DFT results

## RbGdSe2 (R-3m, No. 166)
r2SCAN+rVV10 results
Rb RMS displacement per axis at 298 K: 0.127 angstrom
Gd RMS displacement per axis at 298 K: 0.090 angstrom
Se RMS displacement per axis at 298 K: 0.095 angstrom

## Cu2HfTe2Se (C2/m)
r²SCAN results
Cu RMS displacement per axis at 298 K: 0.115 angstrom
Hf RMS displacement per axis at 298 K: 0.088 angstrom
Te RMS displacement per axis at 298 K: 0.093 angstrom
Se RMS displacement per axis at 298 K: 0.095 angstrom

## Ca3YRhO6 (R-3c, No. 167)
r²SCAN results
Ca RMS displacement per axis at 298 K: 0.081 angstrom
Y RMS displacement per axis at 298 K: 0.067 angstrom
Rh RMS displacement per axis at 298 K: 0.057 angstrom
O RMS displacement per axis at 298 K: 0.087 angstrom

## Cs2PdI2Br4 (I4/mmm, No. 139)
r2SCAN+rVV10 results
Cs RMS displacement per axis at 298 K: 0.180 angstrom
Pd RMS displacement per axis at 298 K: 0.127 angstrom
I RMS displacement per axis at 298 K: 0.162 angstrom
Br RMS displacement per axis at 298 K: 0.158 angstrom

## Gd3SbO3 (C2/m, No. 12)
r²SCAN results
Gd RMS displacement per axis at 298 K: 0.077 angstrom
Sb RMS displacement per axis at 298 K: 0.084 angstrom
O RMS displacement per axis at 298 K: 0.089 angstrom

## Ga2TeSe2 (Cc)
r2SCAN+rVV10 results
Ga RMS displacement per axis at 298 K: 0.113 angstrom
Te RMS displacement per axis at 298 K: 0.108 angstrom
Se RMS displacement per axis at 298 K: 0.123 angstrom

## FeZr6Cl14 (Cmce, No. 64)
r2SCAN+rVV10 results
Fe RMS displacement per axis at 298 K: 0.085 angstrom
Zr RMS displacement per axis at 298 K: 0.101 angstrom
Cl RMS displacement per axis at 298 K: 0.133 angstrom

## corundum-type In2O3 (R-3c, No. 167)
r²SCAN results
In RMS displacement per axis at 298 K: 0.065 angstrom
O RMS displacement per axis at 298 K: 0.076 angstrom